We ran hybrid DFT (HSE06) on an O vacancy with added NH near the interface of amorphous HfO2 on amorphous SiO2 (within non-crystalline HfO2, 0.3 Å from interface no. 1) (remark: one site in one model; not checked against measurements) and found that its E_bind (>0 = bound) relative to free NH•, charge +1 before and after is 4.66 eV and its E_bind (>0 = bound) relative to free NH•, charge 0 before and after is 6.02 eV.
When an O vacancy with added NH near the interface of amorphous SiO2 on amorphous InGaZnO4 (within non-crystalline InGaZnO4, 2.2 Å from interface no. 1) is calculated with DFT (r2SCAN) (remark: one site in one model; a lower structure may be missing; the passivant doesn't stay bonded at the defect; a nearby site is lower; a lower state of another sort isn't counted; includes a wider rearrangement of the stack; an unsure charge correction; not checked against measurements), the BE w.r.t. free NH radical (EF at amorphous InGaZnO4 VB maximum, positive = bound) is 5.63 eV.